At the scalar-relativistic MP2 level, an isolated neutral Y–Pb atom pair (zero of energy at infinitely separated atoms, lowest electronic state obtained) (remark: not checked against measurements; lacks spin-orbit coupling, which matters here) shows an interaction energy (1.1 Å apart) of 188.8 eV, an interaction energy (1.2 Å apart) of 126.6 eV, an interaction energy (1.3 Å apart) of 86.18 eV, an interaction energy (1.4 Å apart) of 59.12 eV, an interaction energy (1.5 Å apart) of 40.32 eV and an interaction energy (1.6 Å apart) of 27.31 eV.
According to HSE, interstitial Li in rutile TiO2 [P42/mnm] (remark: a lower state may be missing; this method missed its lab check on levels) has an emission width at 300 K (hole capture at charge 0) of 0.67 eV.
At the r²SCAN level, an O atom (bonded to 3 In and 1 Zn; 2.26 Å from the defect) at interstitial H (charge -1; as a hydroxyl; nearest metals Zn at 2.3 Å, In at 2.4 Å, In at 2.7 Å, In at 2.8 Å and In at 3.0 Å) in amorphous phase of In-Ga-Zn-O with 3:1:2 cation stoichiometry (remark: not checked against measurements; a learned potential made the glass; metals trap two of the electrons, and in HSE06 such forms are almost never as stable as charge +1; includes a lasting rearrangement of the glass; without the cell's charged background, about 0.2 eV higher per unit of positive charge; with the core hole its sign may differ) shows an initial-state O 1s binding-energy shift (relative to its element's mean in the defect-free film) of -0.04 eV and an initial-state O 1s binding-energy shift (relative to the same atom without the defect) of 0.03 eV.
According to harmonic transition-state theory on RPBE//rev-vdW-DF2, the reaction IrCp(CO)2* + H* → Ir(CO)2* + CpH* on Ir(111) (remark: the saddle is only one stage's, and another may be higher; a lower path, on which other bonds change too, may exist; DFT didn't follow the whole path) has a log10 of the forward rate constant in s⁻¹ (200 °C, per site at unit coverages) of 1.8, a log10 of the forward rate constant in s⁻¹ (300 °C, per site at unit coverages) of 3.9, a log10 of the forward rate constant in s⁻¹ (400 °C, per site at unit coverages) of 5.3 and a log10 of the backward rate constant in s⁻¹ (300 °C, per site at unit coverages) of 2.7.
According to HSE06 on r²SCAN geometries, a Ga atom (bonded to 4 O; 3.69 Å from the defect) at an O vacancy holding two H (charge 0; as two H on metals; the missing O was bonded to 1 In and 3 Ga; nearest metals Ga at 2.1 Å, Ga at 2.1 Å, In at 2.3 Å, Ga at 2.8 Å and In at 3.5 Å) in amorphous InGaO_x (In/Ga = 1/5) (remark: such values missed their lab check; a learned potential made the glass) has a quadrupole coupling C_Q of ⁷¹Ga of 32.1 MHz.
At the scalar-relativistic PBE0 level, an isolated neutral Cr–Ta atom pair (zero of energy at infinitely separated atoms, lowest electronic state obtained) (remark: not checked against measurements) shows an interaction energy (0.7 Å apart) of 649.5 eV, an interaction energy (0.8 Å apart) of 362.6 eV and an interaction energy (0.9 Å apart) of 206.4 eV.
According to RPBE ΔSCF on r²SCAN+rVV10 geometries, a C atom (bonded to 3 H and C; one of 2 alike) of intact adsorbed acetone on pristine rhodium (111) substrate (coverage 1.01 × 10¹⁴ cm⁻²) has a core-level C 1s binding energy (from the Fermi level, calibrated to one measured line) of 283.95 eV.
According to r²SCAN+rVV10, the reaction SiHCl3 → SiHCl2* + Cl* (opening one of the surface's Si-Ge bonds) on Si0.5Ge0.5(100)-(2×1), with one Cl on each dimer atom (1.22 nm² cell) (remark: one random arrangement of the alloy) has a Si-Ge distance at the transition state (a bond that the reaction forms) of 2.78 Å, a Cl-Si distance at the transition state (a bond that the reaction forms) of 2.24 Å, a Si-Cl distance at the transition state (a bond that the reaction breaks) of 2.28 Å, a Ge-Si distance at the transition state (a bond that the reaction breaks) of 3.32 Å and a lower bound on the transition state's imaginary frequency of 128 cm-1.
At the HSE06 on r²SCAN+rVV10 geometries level, Y,Ta-codoped polar orthorhombic ZrO₂ (Pca2₁) with 6.25% Y and 6.25% Ta on the cation sites (in-plane cell vectors of the polar phase's (001) plane scaled by +2% biaxial strain, own orientation of lowest energy, one special quasi-random Zr₂₈Y₂Ta₂O₆₄ cell) (remark: not checked against measurements) shows a computed band gap (counting any defect levels) of 5.29 eV.
At the rev-vdW-DF2 level, the reaction AlHI* → AlH* + I* on Al-terminated Al3Ta(110) shows a Al-I distance in the transition state (breaking bond) of 3.62 Å, a magnitude of the transition state's imaginary frequency (rigid slab) of 26 cm-1, a net Bader charge on the adsorbate in the transition state of -0.98 e and a zero-point correction to the forward barrier of -0.04 eV.
According to PBEsol ΔSCF on r²SCAN geometries, an Y-on-Zn substitution in zinc oxide (ZnO) (charge +1, atom: O with 4 Zn at 2.00 to 2.06 Å and 1 Y at 2.97 Å, 3.0 Å from the defect) (remark: such values missed their lab check) has a core-level O 1s binding-energy shift (relative to the perfect crystal) of 0.52 eV.
According to RPBE//r²SCAN+rVV10, the removal of one surface atom as AlO(g) on initially bare Al(100), after adsorbing 0.8 O per nm² (1.27 nm² cell) (remark: not checked against measurements; a rebuilt layer, which a real surface needn't reach; an upper bound) has a removal energy (at the easiest site found, with any ligands taken from the surface) of 4.89 eV.
According to r²SCAN, Si substituting for Ti at the coincidence interface of C54 TiSi2(001) with Ti-terminated TiN(111) (one antisite atom per 1.38 nm², matched at 7:19 surface cells, rotated by 4.2°, TiN strained by -3.1% and -3.6%, with a the shortest axis and c the longest) (remark: this method missed its lab check; an idealized interface, with no sites tried inside the TiN; the host has moments that may be an artifact; the interface was relaxed in a higher electronic state; the conductor would break within itself first) has a Rice-Wang change in the work of separation per antisite atom (negative if embrittling) (antisite atom on the TiN fracture surface) of -0.30 eV and a change in the work of separation per area (antisite atom on the TiN fracture surface) of -0.03 J/m².
At the harmonic transition-state theory on RPBE//rev-vdW-DF2 level, CH₂NH₂* → CH₂* + NH₂* on Co(0001) shows a log10 of the forward rate constant in s⁻¹ (200 °C) of 3.4, a log10 of the forward rate constant in s⁻¹ (300 °C) of 5.1, a log10 of the forward rate constant in s⁻¹ (400 °C) of 6.3 and a log10 of the backward rate constant in s⁻¹ (300 °C, per site at unit coverages) of 3.3.
According to rev-vdW-DF2, adsorbed CH₃NH on Ru(101̄5) (remark: this method missed its lab check) has a formation energy (against CH4(g), NH3(g) and H2(g)) of -0.42 eV.
According to r²SCAN, near-interfacial V_O defect containing 2 added H atoms, a-SiO₂ on a-InGaZnO₄ (5.6 Å into the a-SiO₂ from interface 1) (remark: one site in one model; the passivant doesn't stay bonded at the defect; this method missed its lab check) has a O-H bond length (charge state +4) of 1.031 Å, a harmonic O-H stretch wavenumber (charge state +4) of 2514 cm-1, an anharmonic O-H stretch wavenumber (charge state +4) of 1908 cm-1, a harmonic O-D stretch wavenumber (charge state +4) of 1830 cm-1 and an anharmonic O-D stretch wavenumber (charge state +4) of 1515 cm-1.
At the r²SCAN+rVV10 level, AlMe2Cl adsorbed on α-quartz SiO2(0001) with 9.7 F per nm² (molecular adsorption, coverage 0.70 nm⁻²) (remark: not checked against measurements; counts from the monomer, though the vapour can be largely dimers; at best metastable, as a reacted form is lower in r2SCAN+rVV10) shows an adsorption energy (negative if bound) of -0.56 eV.
At the CCSD(T)-corrected RPA+rSE//r²SCAN+rVV10 level, HfCl₄ on the bare Si(111) (2×2) adatom–rest-atom surface (molecular adsorption, coverage 0.65 nm⁻²) (remark: not checked against measurements; the cluster correction is less sure than usual; partly dissociated, with a bond stretched by over 18%; at best metastable, as a reacted form is lower in r2SCAN+rVV10) shows an adsorption energy (negative if bound) of -1.56 eV.
At the r²SCAN on r²SCAN+rVV10 geometries level, a C atom (bonded to H and 2 C, and to Si of the surface; C-C 1.55 to 1.57 Å, C-surface Si 1.84 Å) of intact adsorbed aniline on clean β-Si₃N₄(0001) slab (coverage 0.67 × 10¹⁴ cm⁻²) (remark: the surface is metastable, as it has a lower form) shows a Bader charge of C (ground state) of -0.65 e, a Bader charge of C (with the core hole, counting its charge) of -1.29 e and an adsorbate's gain of Bader electrons with the core hole (which overstates the charge transfer) of 0.44.
According to r²SCAN, an O atom (bonded to 2 Ga and 1 Zn; to 1 In and 2 Ga without the defect; 2.65 Å from the defect) at interstitial H (charge -1; as H on metal; nearest metals Ga at 1.7 Å, Ga at 1.8 Å, In at 2.7 Å, Zn at 3.0 Å and Ga at 3.3 Å) in amorphous phase of In-Ga-Zn-O with 2:1:2 cation stoichiometry (remark: such values missed their lab check; a learned potential made the glass; usually not the lowest form at this charge) has a quadrupole coupling C_Q of ¹⁷O of 3.97 MHz and a field-gradient asymmetry η of 0.39.
According to a mean-field microkinetic model on r²SCAN+rVV10//rev-vdW-DF2 (worse than guessing on published processes), Mo thermal ALD on Mo(110) with MoO₂F₂ as the precursor and HCHO as the co-reactant (doses: 10 Pa for 2 s then 100 Pa for 10 s, with 5 s purges) (remark: this model missed its lab check; saturation is unsure, as dense layers rebuild the surface; no growth of Mo, with solid C favoured; that may be false, as this functional puts deposition too far uphill) has a net Mo growth per cycle (100 °C) of 0.00 atoms/nm² and a net Mo growth per cycle (200 °C) of 0.00 atoms/nm².
At the r²SCAN+rVV10//PBE0-D3(BJ) level, the gas-phase reaction Al(N(CH3)2)2(Me-amd) → Al(CH3NC(CH2)NCH3)(N(CH3)2) + HN(CH3)2 (Me-amd: N,N'-dimethylacetamidinate) (remark: not checked against measurements) shows a reaction enthalpy at 298 K of 229.4 kJ/mol.
According to GGA-PBEsol, L12 Ni₃Sn [Pm3̄m, No. 221] (cell and coordinates from the r²SCAN meta-GGA) has a ballistic conductance per area (across the (001) plane) of 0.215 ×10¹⁵ S/m², a ballistic conductance per area (across the (110) plane) of 0.237 ×10¹⁵ S/m² and a ballistic conductance per area (across the (111) plane) of 0.237 ×10¹⁵ S/m².
At the r²SCAN+rVV10//rev-vdW-DF2 level, Ti(CH₃CH(CH₂)CH₃)F₃* → Ti(CH₃C(CH₂)CH₃)F₃* + H* on the Al-terminated Al₃Ti(110) surface (remark: this method puts whole depositions too far uphill) shows a reaction energy (each species adsorbed separately) of 0.53 eV.
According to rev-vdW-DF2//r²SCAN+rVV10, the reaction MoCl5 → MoCl5* (between the inhibitors) at a full inhibitor layer of ethanol (bound by EtOH → C2H5O* + ½ H2; 6.7 per nm²) on bare W(110) (1.48 nm² cell) (remark: not checked against measurements; the inhibitors move aside, over an unknown barrier; the top may be a constrained point on the way into the layer) has a transition-state energy (relative to the separated reactants) of 0.16 eV.
According to r²SCAN, interstitial H in amorphous In-Ga-Zn oxide (In:Ga:Zn = 2:3:1) (charge +1, as a hydroxyl whose O is bonded to Ga at 1.88 Å, In at 2.22 Å, with the next O 2.08 Å from H) (remark: a learned potential made the glass; this method's wavenumbers just missed their lab check) has a harmonic O-H stretch wavenumber of 3509 cm-1, a O-H bond length of 0.978 Å and a Bader charge of H of 0.59 e.
According to RPBE, titanium self-diffusion along the symmetric [11̄00] tilt grain boundary on the (112̄1) plane in hcp Ti (remark: the same calculation in r2SCAN missed its lab check) has an activation energy including any defect formation (along [1-100]) of 1.68 eV and an activation energy including any defect formation (along [11-2-6]) of 1.68 eV.
At the DFT-LDA level, a 5-layer stack of BN in Ab Bc Ca Bc Cb stacking (site letters run upward through the stack, cations lowercase and anions uppercase) (remark: not checked against measurements) shows a mean electrostatic potential at layer 2's atoms minus layer 1's (from the bottom) of 163.4 mV, a mean electrostatic potential at layer 3's atoms minus layer 2's (from the bottom) of 141.9 mV, a mean electrostatic potential at layer 4's atoms minus layer 3's (from the bottom) of -139.5 mV and a mean electrostatic potential at layer 5's atoms minus layer 4's (from the bottom) of -19.6 mV.
At the PBEsol + Boltzmann transport level, Si-terminated fluorite NiSi2(111) with one adsorbed Al atom per cell (cut with its top layer 0.78 Å above the next (Ni) layer, 151 Å² surface cell) (remark: the same calculation in r2SCAN missed its lab check on pure metals) shows a diffuseness 1 - p of electron scattering (share of drift momentum lost, 0 if specular) of 0.548, an added resistivity times thickness per surface of a thick film of 15.52 μΩ cm nm, a diffuse-scattering cross-section per defect of 7.6 Å² and a rise in resistivity times thickness over the clean surface's, scaled to one defect per nm² of 2.15 μΩ cm nm.
At the r²SCAN ΔSCF level, a Bi-on-Al substitution in α-Al₂O₃ (charge -2, atom: O with 3 Al at 1.81 to 1.91 Å, 1 Bi at 2.15 Å and 1 O at 2.28 Å, 2.2 Å from the defect) (remark: such values missed their lab check) shows a core-level O 1s binding-energy shift (relative to the perfect crystal) of -1.50 eV, an initial-state part of the O 1s shift (relative to the perfect crystal) of -1.09 eV and a final-state (screening) part of the O 1s shift (relative to the perfect crystal) of -0.41 eV.
At the PBE0-D3(BJ)//ωB97X-D3(BJ) level, gaseous NbBr3⁻ (quartet, anion of: niobium tribromide) (remark: the doublet is spin-contaminated, so the true gap may differ much) shows an electronic energy of the doublet relative to the quartet of 0.58 eV.
At the HSE level, a Si dangling bond (backed by three Si, a centre of the Pb family) near the interface of HfO₂/SiO₂/Si(110) (depth 0.8 Å in the Si, upper (110) face against SiO₂, interface 1) (remark: one site in one model; this method failed its lab check) shows an effective correlation energy U (charge 0) of 0.72 eV.